- orthorhombic RbNbS3 in Cmc21, orthorhombic, (010)-oriented surface, d_slab = 6.1 Å: PBEsol electron affinity 4.5 eV
- hexagonal CdBr2 in P63mc, hexagonal, two-dimensional crystal, 4-layer-thick film: HSE06+D3 electron affinity 3.9 eV
- orthorhombic K3F2Br in Immm, orthorhombic, (100)-oriented surface, d_slab = 6.4 Å: HSEsol electron affinity 1.2 eV
- CaBiO2I in Cmcm, (110) surface, 5.2 Å film: LDA electron affinity 2.3 eV